BEEF-vdW predicts that a (100) film of HfMo2Ga2 (about 10 Å thick (on the ordered crystal's own axes), with Al for the outermost Ga) has a density of states within about 0.2 eV of the Fermi level of 0.727 states/eV per atom.